DFT results

According to r²SCAN+rVV10 on rescaled rev-vdW-DF2 geometries, Pd in place of one Rh atom 2.2 Å below the stepped Rh(211) surface (remark: the same calculation in rev-vdW-DF2 missed its lab check on pure metals; the slab may have a lower magnetic state) has a substitution energy of Pd for Rh relative to bulk Pd and bulk Rh of 0.28 eV and an E_segr from a like site at 4.5 Å depth to this site (negative if exothermic) of -0.04 eV.
According to ωB97X-D3(BJ), the pre-reactive complex for the protonolysis reaction TaH3F2 + H2 → TaH4F + HF in the gas phase (singlet) has a H-F bond distance (bond that forms during the reaction) of 2.65 Å and a Mayer bond index of the H-F bond that the reaction creates of 0.00.
At the transition-state theory on PBE0-D3(BJ) level, the gas-phase reaction Mg(OtBu)2 + NH3 → Mg(NH2)(OtBu) + tBuOH (remark: not checked against measurements; the saddle lies below the separated products; the reactants first form a complex; the barrier from the reactants' complex may be much higher) shows a log10(k_obs/s⁻¹) under pseudo-first-order conditions, 100 Pa co-reactant, 200 °C of 3.0, a log10(k_obs/s⁻¹) under pseudo-first-order conditions, 100 Pa co-reactant, 300 °C of 4.1 and a log10(k_obs/s⁻¹) under pseudo-first-order conditions, 100 Pa co-reactant, 400 °C of 5.0.
At the r2SCAN meta-GGA level, RuO2 (space group P42/mnm, No. 136) (rutile-type structure, in tension along [001], other stresses relaxed) (remark: not checked against measurements; in r2SCAN an instability sets in before the peak) shows an engineering tensile strain at peak stress of 21.2 %.